DFT results

We ran r2SCAN on BaYCuTe3 [Cmcm] and found that its net magnetic moment is 0.00 μB per atom.